Calculated properties

1. Ag at the Σ3 (112)[1-10] symmetric tilt grain boundary in fcc Cu, one solute atom per 0.63 nm²: RPBE (remark: the same calculation in r2SCAN missed its lab check) min E_seg vs. substitutional solute in bulk Cu (E_seg < 0: segregation favored) -0.23 eV
2. Ag at the Cu(111)/TaN(0001) coincidence interface with Ta-terminated WC-type TaN, Γ = 1/0.66 atoms/nm², 4:3 interface supercell, twisted by 30°, TaN lattice strained -0.6% and -0.6%: DFT (PBEsol) (remark: not checked against measurements; an idealized interface, with no sites tried inside the TaN) min E_seg vs. substitutional solute in bulk Cu (E_seg < 0: segregation favored) -0.03 eV
3. Ti at the coincidence interface of Cu(111) with Ti-terminated TiN(111), substituting on the most compressed Cu site, one solute atom per 0.66 nm², matched at 4:3 surface cells, rotated by 30°, TiN strained by -2.4% and -2.4%: DFT (r2SCAN) (remark: not checked against measurements; an idealized interface, with no sites tried inside the TiN) segregation energy from substitutional solution in bulk copper (negative when the solute is bound) -0.10 eV